Sodium in an interstitial position (Na(i)) in α-quartz silica (charge 0, spin 1/2, about C1 symmetry, nucleus: O with 2 Si at 1.60 to 1.76 Å and 1 Na at 2.42 Å, 1.76 Å from the atom with the most spin) was studied in DD-PBE0 on HSE06 geometries (remark: this charge is never the stable one), where its ¹⁷O A_iso equals -130 MHz, its uniaxial hyperfine constant b of the oxygen-17 nucleus (A∥ = a + 2b) equals -18.8 MHz, its ¹⁷O quadrupole coupling constant equals -4.17 MHz and its net spin within the atom's Voronoi cell equals 0.132 electrons.

An aluminum interstitial (Al(i)) in α-alumina (charge +2, spin 1/2, about C3 symmetry, nucleus: O with 4 Al at 1.85 to 1.97 Å, 4.34 Å from the atom with the most spin, mean of 3 alike) was studied in HSE06 (remark: this charge is never the stable one), where its ¹⁷O A_iso equals -6.90 MHz, its uniaxial hyperfine constant b of the oxygen-17 nucleus (A∥ = a + 2b) equals -0.66 MHz, its ¹⁷O quadrupole coupling constant equals 2.20 MHz, its quadrupolar asymmetry parameter ηQ equals 0.75, its net spin within the atom's Voronoi cell equals 0.005 electrons and its s-orbital spin population in the atom's PAW sphere equals 0.001 electrons.

Within PBEsol on HSE06 geometries, a chromium-on-hafnium substitution (CrHf) in monoclinic hafnium oxide (charge -1, spin 3/2, about C1 symmetry, nucleus: O with 1 Cr at 2.04 Å and 2 Hf at 2.05 to 2.12 Å, 2.04 Å from the atom with the most spin) is found to have a ¹⁷O A_iso of 3.60 MHz, a uniaxial hyperfine constant b of the oxygen-17 nucleus (A∥ = a + 2b) of 1.45 MHz, a ¹⁷O quadrupole coupling constant of -2.68 MHz and a net spin within the atom's Voronoi cell of 0.019 electrons.

A defect pair of a silicon-on-gallium substitution and a missing gallium atom (SiGa–VGa) in InGaZnO4 (IGZO) [P2/m] (Ga and Zn ordered in rows, charge -1, spin 1/2, about C1 symmetry, nucleus: O with 3 In at 2.09 to 2.11 Å, 3.17 Å from the atom with the most spin) was studied in HSE06 (remark: this charge is never the stable one), where its ¹⁷O A_iso equals -5.01 MHz, its uniaxial hyperfine constant b of the oxygen-17 nucleus (A∥ = a + 2b) equals -4.14 MHz, its ¹⁷O quadrupole coupling constant equals 3.19 MHz, its quadrupolar asymmetry parameter ηQ equals 0.06, its net spin within the atom's Voronoi cell equals 0.022 electrons and its s-orbital spin population in the atom's PAW sphere equals 0.001 electrons.